Computed values

Formula; Method; Electronic DOS in a window of about ±0.2 eV centered on the Fermi energy [states/eV per atom]; Average electron speed at the Fermi level [10⁵ m/s]
D03 AlCu3; DFT (PBE); 0.277; 11.58